Calculated properties

rev-vdW-DF2 predicts that splitting of chemisorbed AlH(CH3)2Cl into adsorbed Al(CH3)2Cl and a hydrogen adatom on Al-terminated NiAl(100) has a Al-H distance in the transition state (breaking bond) of 1.87 Å, a magnitude of the transition state's imaginary frequency (rigid slab) of 422 cm-1, a net Bader charge on the adsorbate in the transition state of -1.39 e and a zero-point correction to the forward barrier of -0.08 eV.
RPBE on rescaled r2SCAN geometries gives a S interstitial in IrSi [No. 62] (S2 partial pressure of 1 bar, provided no compound precipitates) (remark: not checked against measurements) a log10 of the solubility in S atoms per host atom (100 °C) of -39.0, a log10 of the solubility in S atoms per host atom (400 °C) of -24.2 and a log10 of the solubility in S atoms per host atom (800 °C) of -17.2.
HSE06 on r2SCAN geometries gives a Ga atom (bonded to 5 O; 3.58 Å from the defect) at interstitial H (charge -1; as H on metal; nearest metals Ga at 1.5 Å, Ga at 3.3 Å, Zn at 3.3 Å, Ga at 3.3 Å and Ga at 3.4 Å) in amorphous Ga-Zn oxide (Ga:Zn = 2:1) (remark: such values missed their lab check; a learned potential made the glass; usually not the lowest form at this charge; includes a lasting rearrangement of the glass) a quadrupole coupling C_Q of ⁷¹Ga of 14.5 MHz.
transition-state theory on PBEsol with r2SCAN+rVV10's prefactor gives a single Pb adatom on monolayer 1T-HfS2 (remark: the same calculation in r2SCAN+rVV10 missed its lab check on barriers) a rate per path of hopping in the easiest direction (25 °C) of 400000 s⁻¹, a rate per path of hopping in the easiest direction (100 °C) of 9.5e+06 s⁻¹, a rate per path of hopping in the easiest direction (250 °C) of 3.5e+08 s⁻¹ and a rate per path of hopping in the easiest direction (400 °C) of 2.6e+09 s⁻¹.
HSE06 ΔSCF on r2SCAN+rVV10 geometries gives an O atom (in O2S; bonded to S, and to Si of the surface; one of 2 alike) of reacted SO2 (inserted into a surface Si-Si bond) on Si(100)-(2×1), with one OH and one H on each dimer, and every OH on the same side of the row (coverage 0.85 per nm²) (remark: its lab check passed, but had no case like this; the surface is metastable, as it has a lower form; other products may be lower) a core-level O 1s binding energy (from the vacuum level of the adsorbate-free surface, calibrated to one measured line) of 536.59 eV.
HSE06 on r2SCAN geometries gives an O atom (bonded to 4 Zn; 3.86 Å from the defect) at an O vacancy with one H 3.5 Å away (charge -1; as H on metal; the missing O was bonded to 1 In and 3 Zn; the metals nearest to the vacant site are In at 1.6 Å, Zn at 1.9 Å, Zn at 2.6 Å, Zn at 2.6 Å and Zn at 3.0 Å) in amorphous ternary oxide containing indium and zinc in a mole ratio of 1 to 5 (remark: such values missed their lab check; a learned potential made the glass; metals trap two of the electrons, and in HSE06 such forms are almost never as stable as charge +1; includes a lasting rearrangement of the glass) a quadrupole coupling C_Q of ¹⁷O of 1.44 MHz.
r2SCAN+rVV10//rev-vdW-DF2 gives the reaction CH3NC(CH3)NCH* → CH3NC(CH3)NC* + H* on Co(0001) (remark: not checked against measurements) a reaction energy (each species adsorbed separately) of -0.09 eV.
LAK on r2SCAN geometries predicts that an In atom (bonded to 6 O; 2.68 Å from the defect) at interstitial H (charge +1; as a hydroxyl; nearest metals In at 2.7 Å, In at 2.8 Å, Zn at 2.8 Å, Zn at 2.8 Å and Ga at 3.1 Å) in non-crystalline In–Ga–Zn oxide with [In]:[Ga]:[Zn] = 2:1:3 (remark: such values missed their lab check, which had only other elements; a learned potential made the glass; includes a lasting rearrangement of the glass) has a quadrupole coupling C_Q of ¹¹⁵In of 74 MHz.
ωB97M-V/C-PCM//B3LYP-D4 predicts that the cleavage by aqueous HF of the Ge–N bond in a GeF3-NH2 cluster modeling the oxidized surface of germanium nitride (1 M etchant, 3 more waters treated explicitly, associative channel) (remark: this method missed its lab check) has a Gibbs energy of the fourth transition state relative to the separated reactants (Ge-N breaks and 3 H transfers, 25 °C) of -5.8 kJ/mol and a Gibbs energy of the product complex relative to the separated reactants (25 °C) of -96.2 kJ/mol.
transition-state theory on HSE06-D3(BJ)//r2SCAN+rVV10 gives the etch step Cl2(g) → Cl (on a further Ge) + Cl (on a further Si), with the surface's Si-Ge parted (the first reaction of Cl2 near the Ge-Si back bond of (*Ge)(*Si)(*SiH)GeH) on (2×1) Si0.5Ge0.5(100) with one hydrogen atom chemisorbed on each atom of the surface dimers (at a site with one Ge that starts bonded to H at 1.54, Si at 2.40, Si at 2.46 and Ge at 2.44 Å, 1.22 nm² cell) (remark: r2SCAN+rVV10 missed its lab check on barriers; another bond may react more easily; one random arrangement of the alloy) a log10 of the rate of crossing the barrier in s⁻¹ (from the gas at 1 Torr, per free site, 25 °C) of -3.1, a log10 of the rate of crossing the barrier in s⁻¹ (from the gas at 1 Torr, per free site, 250 °C) of -0.7, a log10 of the rate of crossing the barrier in s⁻¹ (from the gas at 1 Torr, per free site, 600 °C) of 0.7, a log10 of the rate constant of crossing the barrier in s⁻¹ (from the adsorbed state, 25 °C) of 2.3, a log10 of the rate constant of crossing the barrier in s⁻¹ (from the adsorbed state, 250 °C) of 6.4 and a log10 of the rate constant of crossing the barrier in s⁻¹ (from the adsorbed state, 600 °C) of 8.6.
r2SCAN+rVV10 on rev-vdW-DF2 geometries gives an ordered monolayer of the alkyne C12H5F17 (R-C≡CH → RCC* + ½ H2, R = 1H,1H,2H,2H-perfluorodecyl) on clean Ru(0001) (coverage 3.17 molecules nm⁻², 2 per surface cell) (remark: this kind of calculation missed its lab check; such changes were mostly too negative) a change in work function on coating of 0.33 eV.
RPBE predicts that Ni on Co's site near Co on Si's site in CoSi2 [No. 225] (remark: not checked against measurements) has a formation energy relative to that of Ni on Si's site of 0.04 eV.
RPBE//rev-vdW-DF2 gives *Ni(CO)4 decomposition to *Ni(CO)3 + *CO over the Si-terminated (111) facet of NiSi2 already covered by 15.6 Ni adatoms per nm² (in-plane cell area 1.15 nm²) (remark: this method puts whole depositions too far uphill; an adsorbed state may be short-lived; it may split as it lands) a reaction energy (each species adsorbed separately) of -2.57 eV.
HISS gives N on O's site near the interface of amorphous Al2O3 on amorphous InGa3Zn2O8 (0.2 Å into the amorphous InGa3Zn2O8 from interface 1, at a site bonded to 1 Al + 1 Ga + 1 Zn) (remark: one site in one model; not converged with the cell's size; the same calculation in HSE06 missed its lab check) an effective correlation energy U (charge 0) of 0.52 eV.
r2SCAN gives Mo at the Σ3 (111) symmetric tilt boundary about [1-10] in bcc W (solute coverage of 1.44 nm⁻²) (remark: this method missed its lab check) a segregation energy from its most stable site in bulk W (negative if bound) (most stable site) of -0.13 eV.
r2SCAN on r2SCAN+rVV10 geometries predicts that a C atom (bonded to 3 H and N; one of 4 alike) of intact adsorbed SiMe2(NMe2)2 on beta-Ga2O3 (010) (clean surface) (at a coverage of 0.73/nm²) (remark: the surface is metastable, as it has a lower form; at best metastable, as a reacted form is lower) has a Bader charge of C (ground state) of 0.21 e, a Bader charge of C (with the core hole, counting its charge) of -0.82 e, an adsorbate's gain of Bader electrons with the core hole (which overstates the charge transfer) of 0.14 and a range of the initial-state C 1s shifts over the like atoms (highest less lowest) of 0.27 eV.
LAK on r2SCAN geometries gives an O atom (bonded to 1 In and 2 Zn; to 2 In and 2 Zn without the defect; 3.12 Å from the defect) at an O vacancy holding one H (charge +1; as H on metal; the missing O was bonded to 1 In and 2 Zn; nearest metals Zn at 1.8 Å, Zn at 1.9 Å, In at 2.4 Å, In at 3.4 Å and Zn at 3.5 Å) in amorphous ternary oxide containing indium and zinc in a mole ratio of 1 to 1 (remark: such values missed their lab check; a learned potential made the glass) a quadrupole coupling C_Q of ¹⁷O of 4.08 MHz.
ωB97M-V/C-PCM//B3LYP-D4 gives the aqueous oxidation of the In-P bond of In(OH)2(H2O)-PH2 (a cluster model of InP) by H2O2 (3 further explicit waters, etchant at 1 mol/L, multistep oxidation) (remark: this method missed its lab check; B3LYP-D4 and ωB97M-V disagree, so the saddle may be misplaced; probably too high, as this functional overestimates saddles with a long O-O bond; the metal has fewer neighbors than in many solids, so may react far more easily than its film; the metal may hold too few waters; ωB97M-V's barriers on metals are below measured ones) a log10 of the Eyring rate per bond in s⁻¹ (25 °C, 1 mol/L of etchant) of -10.1.
LAK with a full core hole on r2SCAN geometries gives an O atom (neighbours Ga at 1.85 Å (which has 4 O), In at 2.10 Å (6 O), In at 2.24 Å (6 O)) in amorphous ternary oxide containing indium and gallium in a mole ratio of 3 to 1 (pristine structure from quench run 5, 1 eV line broadening, absolute energy scale set by the measured peak of ZnO) (remark: not checked against measurements; a learned potential made the glass) a peak cross-section of the O K-edge absorption (1st of 3 peaks) of 1.15 Mb, a peak cross-section of the O K-edge absorption (2nd of 3 peaks) of 0.54 Mb and a peak cross-section of the O K-edge absorption (3rd of 3 peaks) of 0.31 Mb.
r2SCAN+rVV10 predicts that Mg and Si co-doped wurtzite AlN (16.7% and 16.7% of cation sites, respectively) ((0001)-oriented film at +3% epitaxial strain, biaxial, one Al32Mg8Si8N48 special quasirandom structure, uniform switching through the hexagonal layered (h-BN-type) phase) (remark: this method missed its lab check; real films switch at far lower fields) has an intrinsic coercive field from the path's steepest slope (forward) of 26.1 MV/cm and an intrinsic coercive field from the path's steepest slope (backward) of 26.1 MV/cm.
HSE06 predicts that Ir on Zr's site in monoclinic ZrO2 [P21/c] (net spin 1 μB at charge -4 and 0 μB at charge -5) (remark: it has rearranged away from the named sites; one charge is never the lowest (negative U); such energies were too low in their lab check) has a vertical photoionization energy (electron release from charge -5) of 1.96 eV.
PBEsol ΔSCF on r2SCAN+rVV10 geometries gives a Zr atom (bonded to 4 N, and to Ni and Si of the surface) of intact adsorbed Zr(NMe2)4 on bare NiSi(010), in the setting Pnma, whose b is the shortest axis (coverage 0.44 per nm²) (remark: its lab check passed, but had no case like this; the thin slab distorts; the surface is metastable, as it has a lower form; partly dissociated, with a bond stretched by over 18%; its calibration, in a metal, may not carry over; less sure for a transition metal in a compound) a core-level Zr 3d5/2 binding energy (from the Fermi level, calibrated to one measured line) of 180.29 eV.
LAK on r2SCAN geometries gives an O atom (bonded to 2 In and 1 Ga; 2.83 Å from the defect) at an O vacancy holding one H (charge +1; as H on metal; the missing O was bonded to 3 In and 1 Ga; nearest metals Ga at 1.9 Å, In at 2.3 Å, In at 2.5 Å, In at 2.8 Å and In at 3.5 Å) in non-crystalline In–Ga–Zn oxide with [In]:[Ga]:[Zn] = 10:1:1 (remark: such values missed their lab check; a learned potential made the glass) a quadrupole coupling C_Q of ¹⁷O of -3.06 MHz.
HSE06 predicts that a substitutional Pt dopant in Ge (at the measured lattice, charge -1, spin 1/2, about Cs symmetry, nucleus: Ge with 1 Pt at 2.37 Å and 3 Ge at 2.40 to 2.49 Å, 2.37 Å from the atom with the most spin) (remark: sensitive to the k-mesh; rough, as it's sensitive to the k-mesh; the isotropic part lacks core polarization) has a principal ⁷³Ge hyperfine value (smallest in size) of 9.02 MHz, a principal ⁷³Ge hyperfine value (middle in size) of 9.04 MHz and a principal ⁷³Ge hyperfine value (largest in size) of 10.5 MHz.
r2SCAN+rVV10 gives SiF4 adsorbed on bare In0.5Ga0.5As(110) (coverage 0.69 per nm², intact) (remark: this method missed its lab check; the alloy is an ordered stand-in) an adsorption energy (negative if bound) of -0.42 eV.
r2SCAN+rVV10 gives Cr-doped layered hexagonal GaN (25% of cation sites, layers held flat) (zero external stress, random alloy modelled by one Ga36Cr12N48 SQS) (remark: an electronic state is unsure) a mean Bader charge of Ga of 1.71 e, a mean Bader charge of Cr of 1.59 e and a mean Bader charge of N of -1.68 e.
LAK on r2SCAN geometries gives a Zn atom (bonded to 4 O; 2.67 Å from the defect) at interstitial H (charge -1; as H on metal; nearest metals Ga at 1.7 Å, Zn at 1.7 Å, Zn at 2.7 Å, Ga at 3.3 Å and Ga at 3.3 Å) in amorphous InGaZnO4 (remark: such values missed their lab check; a learned potential made the glass; usually not the lowest form at this charge; includes a lasting rearrangement of the glass) a quadrupole coupling C_Q of ⁶⁷Zn of -20.1 MHz.
HSE06 predicts that a La atom occupying a Hf lattice site adjacent to a Si atom occupying a Hf lattice site in ZrHfO4 [No. 7] (polar orthorhombic phase, Hf and Zr in alternate (001) planes, charge 0, spin 1/2, about C1 symmetry, nucleus: Zr with 7 O at 2.05 to 2.26 Å, 2.26 Å from the atom with the most spin) (remark: a lower, rearranged state exists; the isotropic part lacks core polarization) has an axial ⁹¹Zr hyperfine coupling b (A∥ = a + 2b) of 0.45 MHz.
HSE06 gives a C self-interstitial adjacent to a H interstitial in 4H-SiC [No. 186] (N↑ − N↓ equivalent to 1 μB at q = 0 and 0 μB at q = -1, higher-lying local minimum at q = -1) a transition level above valence band (0/-1) of 2.70 eV and a transition level below conduction band (0/-1) of 0.44 eV.
r2SCAN molecular dynamics gives the recoil ejection of O from the surface of amorphous Si2N2O with 1.7 NH2, 3.4 OH and 3.4 NH per nm² (kick along the outward normal to the O atom, which has 2 O-Si bonds to the surface and lies 2.79 Å below the highest atom, 1.18 nm² cell at 0 K, one trajectory after a recoil of 17.06 eV) (remark: a learned potential made the glass) a kinetic energy of the O along the normal (at 3.79 fs) of 16.02 eV, a kinetic energy of the O along the normal (at 7.83 fs) of 12.73 eV, a kinetic energy of the O along the normal (at 11.72 fs) of 8.38 eV, a kinetic energy of the O along the normal (at 17.81 fs) of 4.30 eV, a kinetic energy of the O along the normal (at 25.45 fs) of 3.34 eV and a kinetic energy of the O along the normal (at 33.88 fs) of 2.73 eV.
rev-vdW-DF2 predicts that the reaction AlI3* → AlI2* + I* on Al-terminated Al3Ti(110) precovered with 17.9 Ti per nm² (1.4 nm² cell) (remark: this method missed its lab check on clean surfaces' barriers; the surface itself rearranges; the program warned about an electronic state; the saddle is mainly another motion than the bond's breaking; the clean surface's value is doubtful; further bonds break past the saddle; it binds differently on the clean surface) has an energy of the transition state less that on the clean surface, both relative to the gas of -1.85 eV.
PBEsol on rescaled r2SCAN geometries gives an extra Cl atom in amorphous Ir45Ta55 (in one cell, at the highest saddle of the easiest endless path, with nearby atoms Ir 2.27, Ta 2.31, Ta 2.34, Ta 2.40, Ta 2.49, Ta 2.90 Å away, without zero-point energy) (remark: not checked against measurements; for H in metallic glasses such barriers are mostly above the measured ones; a learned potential made the glass) an activation energy of permeation (per atom, from Cl2 gas) of 3.04 eV.